Simulation summary

## Li2RuO3 (C2/m)
DFT (r2SCAN) results
remark: the magnetic order is undecided
maximum local magnetic moment: 0.58 Bohr magnetons
saturation magnetization: 0.00 T
magnitude of the spin polarization at the Fermi level: 0.00 %
energy advantage of parallel spin alignment over the best alternative arrangement: -1 meV per magnetic atom

## Ni2B (Pnma)
DFT (r2SCAN) results
density ρ: 8.19 g/cm3
energy relative to the most stable decomposition products: 27 meV per atom
E_coh per atom: 5.43 eV atom⁻¹
density of states at the Fermi energy: 0.56 per eV per atom
experiment: Ni2B (CuAl2 type, I4/mcm): density = 7.9 g/cm³

## monoclinic Cu2CdSnSeS3 (Cm), (010) surface plane
DFT (r2SCAN) results
surface energy σ: 0.58 J/m2

## ScAsTe (Pnma)
TASK results
calculated Eg^dir − Eg (TASK): 0.05 eV